Computed values

DFT-r2SCAN predicts that Pb2BrCl3 (R3m) has a theoretical density of 5.54 g/cm³.

DFT-r2SCAN gives CsK2 (P6/mmm) a theoretical density of 1.28 g/cm³ and an atomization energy per atom of 0.78 eV/atom.